First-principles data

PBE+D3(BJ) run on monoclinic ordered SnS1.5Se0.5 [Pm], +3% biaxial strain parallel to (100), zero out-of-plane strain finished: calculated energy band gap = 0.86 eV
PBE run on cubic BaSrZrHfO6 [F-43m] finished: formation energy per atom = -3.35 eV/atom